Computed values

Ca4Mg (P-421c), (110) surface, 5.0 Å film | DFT (r2SCAN) | work function φ: 2.65 eV